Within HSE06, ScPd5Sb (space group P4/mmm) is found to have a D(E) averaged from about 0.2 eV below to about 0.2 eV above EF of 0.146 states/eV per atom.
Ag2Al3 (space group I4/mmm) was studied in LDA, where its D(E) averaged from about 0.2 eV below to about 0.2 eV above EF equals 0.260 states/eV per atom.
L12-ordered Au3Cu (+2% biaxial (110) strain at constant perpendicular cell length) was studied in HSE06 (remark: doubtful: the k-mesh, or the interpolation on it, may be too coarse), where its D(E) averaged from about 0.2 eV below to about 0.2 eV above EF equals 0.286 states/eV per atom and its ⟨vF⟩ equals 10.05 10⁵ m/s.
Within PBEsol, Hf2PtH2 (space group I4/mmm) is found to have a D(E) averaged from about 0.2 eV below to about 0.2 eV above EF of 0.632 states/eV per atom, a G_Hill of 41.62 GPa, a Hill Young's modulus EH of 115.4 GPa, a C11 of 210.2 GPa, a C12 of 128.8 GPa and a C13 of 156.4 GPa.